Simulation summary

formula  symmetry  theory  result
monoclinic Tl2Cu2USe4  #12  r²SCAN+rVV10  saturation magnetic polarisation Js 0.11 T
monoclinic Li6NBr3  #14  r²SCAN  elastic constant C46 1.2 GPa
La2GaSi3  Pmm2  r²SCAN  ρ × λ (worst axis) 22.6 ×10⁻¹⁶ Ω m²
NaCoInF6  P-31c  r²SCAN+U  formation energy per atom -2.71 eV per atom
monoclinic NaCuF3  #14  r²SCAN+U  formation energy per atom -2.35 eV per atom
orthorhombic PdSeO3  #62  r²SCAN+SOC  valence-band spin splitting 0.00 meV; coefficient α of the SOC-induced valence-band spin splitting 0.00 eV Å; spin-orbit-induced spin splitting in the conduction band 0.00 meV; CB spin-splitting coefficient α 0.00 eV Å
Li2PdBr6  P-31m  r²SCAN+rVV10  ab-plane effective electron mass 4.0 m₀; me*[001] 1.8 m₀
PbNi(SeO3)2  Cmc21  r²SCAN+U  formation energy per atom -1.15 eV per atom
CsRb3Os2O8  P-3m1  r²SCAN  Curie–Weiss temperature -17 K
Ag2AuAl  P4/nmm  r²SCAN  reflectance dip wavelength 630 nm; reflectivity at the dip 72 %
orthorhombic CoGa2Al  #63  r²SCAN  Drude plasma frequency 3.58 eV; Fermi-surface rms average of vF 5.12 ×10⁵ m/s; ρ·λ 21.1 ×10⁻¹⁶ Ω m²; minimum plasma frequency 3.49 eV; largest intraband plasma frequency 3.70 eV; ρλ along the most favorable axis 20.5 ×10⁻¹⁶ Ω m²
monoclinic Ba4SbTe2I  #10  r²SCAN+rVV10  volume 43.8 Å^3/atom
CuGaI2Br2  C2  r²SCAN+rVV10  energy above the convex hull 4 meV atom⁻¹; atomization energy per atom 2.77 eV per atom; crystal density 4.72 g/cc; heat of formation with spin-orbit effects included -0.589 eV per atom
triclinic C12H13Br2N3Pd  #2  HSE  calculated bandgap energy 3.75 eV
orthorhombic NiCoGeO4  #74  r²SCAN+U  shortest Ge–O bond length 1.78 angstrom; shortest Ni–O bond length 2.07 angstrom; shortest Co–O bond length 2.09 angstrom
cubic MgTi4O8  #216  r²SCAN+U  band gap pressure coefficient -27.1 meV/GPa; calculated change in band gap per unit volumetric strain 3.42 eV; calculated hydrostatic deformation potential of the lowest direct gap (dE/d ln V) 2.12 eV; fractional change in magnetic moment per fractional change in volume 0.48; hydrostatic bulk modulus 126 GPa